Simulation summary

IrF3 (11-20) surface (R-3c, rhombohedral), film thickness 7.4 Å by DFT-HSE06 -> mean distance to the nearest neighbour 1.956 Å, distance between the film's outermost nuclei 7.484 Å, shortest distance between two atoms 1.887 Å